Computed values

r2SCAN predicts that Co$_5$Cr$_2$Ir in Amm2, #38 has a states at the Fermi level per eV per atom of its element (Cr 3d) of 0.42, a states at the Fermi level per eV per atom of its element (Co 3d) of 0.57 and a states at the Fermi level per eV per atom of its element (Ir 5d) of 0.30.
r2SCAN gives UNi2P2 in I4/mmm a states at the Fermi level per eV per atom of its element (U 6d) of 0.30, a states at the Fermi level per eV per atom of its element (U 5f) of 0.82, a states at the Fermi level per eV per atom of its element (Ni 3d) of 0.36 and a states at the Fermi level per eV per atom of its element (P 3p) of 0.21.
r2SCAN predicts that Bi$_2$CrPd$_9$ in P4/mmm, #123 has a states at the Fermi level per eV per atom of its element (Cr 3d) of 1.93, a states at the Fermi level per eV per atom of its element (Pd 4d) of 0.34, a states at the Fermi level per eV per atom of its element (Bi 6s) of 0.046 and a states at the Fermi level per eV per atom of its element (Bi 6p) of 0.28.
r2SCAN predicts that B$_4$IrSc in Pbam, #55 has a states at the Fermi level per eV per atom of its element (Sc 3d) of 0.35, a states at the Fermi level per eV per atom of its element (Ir 5d) of 0.40 and a states at the Fermi level per eV per atom of its element (B 2p) of 0.12.
r2SCAN predicts that Mn$_5$Sb in Cmmm, #65 has a states at the Fermi level per eV per atom of its element (Mn 3d) of 0.57, a states at the Fermi level per eV per atom of its element (Sb 5s) of 0.019 and a states at the Fermi level per eV per atom of its element (Sb 5p) of 0.20.
r2SCAN+U gives Fe$_2$O$_{12}$P$_3$ in R-3c, #167 a states at the Fermi level per eV per atom of its element (Fe 3d) of 0.021, a states at the Fermi level per eV per atom of its element (P 3p) of 0.003 and a states at the Fermi level per eV per atom of its element (O 2p) of 0.24.
r2SCAN gives SiTi$_3$ in Pmmn, #59 a states at the Fermi level per eV per atom of its element (Ti 3d) of 0.74 and a states at the Fermi level per eV per atom of its element (Si 3p) of 0.067.
r2SCAN gives AgCu$_3$ in P-1, #2 a states at the Fermi level per eV per atom of its element (Cu 3d) of 0.092 and a states at the Fermi level per eV per atom of its element (Ag 4d) of 0.050.
r2SCAN gives Ba$_6$F$_3$N$_2$O in C2/m, #12 a states at the Fermi level per eV per atom of its element (Ba 5d) of 0.39, a states at the Fermi level per eV per atom of its element (O 2p) of 0.008, a states at the Fermi level per eV per atom of its element (N 2p) of 0.015 and a states at the Fermi level per eV per atom of its element (F 2p) of 0.008.
r2SCAN gives Hf$_2$ScSn in Cmcm, #63 a states at the Fermi level per eV per atom of its element (Sc 3d) of 0.88, a states at the Fermi level per eV per atom of its element (Hf 5d) of 0.49, a states at the Fermi level per eV per atom of its element (Sn 5s) of 0.004 and a states at the Fermi level per eV per atom of its element (Sn 5p) of 0.069.
r2SCAN gives AlCrO$_8$Pt$_2$ in Immm, #71 a states at the Fermi level per eV per atom of its element (Pt 5d) of 0.45, a states at the Fermi level per eV per atom of its element (Al 3p) of 0.016, a states at the Fermi level per eV per atom of its element (Cr 3d) of 0.53 and a states at the Fermi level per eV per atom of its element (O 2p) of 0.27.
r2SCAN gives BaPd$_4$Si$_2$Sr in P-6m2, #187 a states at the Fermi level per eV per atom of its element (Ba 5d) of 0.52, a states at the Fermi level per eV per atom of its element (Sr 4d) of 0.35, a states at the Fermi level per eV per atom of its element (Pd 4d) of 0.26 and a states at the Fermi level per eV per atom of its element (Si 3p) of 0.66.
r2SCAN gives CuPdScSn in F-43m, #216 a states at the Fermi level per eV per atom of its element (Sc 3d) of 0.68, a states at the Fermi level per eV per atom of its element (Pd 4d) of 0.15, a states at the Fermi level per eV per atom of its element (Cu 3d) of 0.086, a states at the Fermi level per eV per atom of its element (Sn 5s) of 0.021 and a states at the Fermi level per eV per atom of its element (Sn 5p) of 0.23.
r2SCAN predicts that BPd$_2$Pt$_4$Y$_2$ in I4/mmm, #139 has a states at the Fermi level per eV per atom of its element (Y 4d) of 0.22, a states at the Fermi level per eV per atom of its element (Pd 4d) of 0.29, a states at the Fermi level per eV per atom of its element (Pt 5d) of 0.37 and a states at the Fermi level per eV per atom of its element (B 2p) of 0.60.
r2SCAN gives MgNi$_2$Sc$_6$ in Immm, #71 a states at the Fermi level per eV per atom of its element (Sc 3d) of 1.32 and a states at the Fermi level per eV per atom of its element (Ni 3d) of 0.36.
r2SCAN gives Al$_2$HfTa$_2$ in P4/mbm, #127 a states at the Fermi level per eV per atom of its element (Hf 5d) of 0.56, a states at the Fermi level per eV per atom of its element (Ta 5d) of 0.74 and a states at the Fermi level per eV per atom of its element (Al 3p) of 0.083.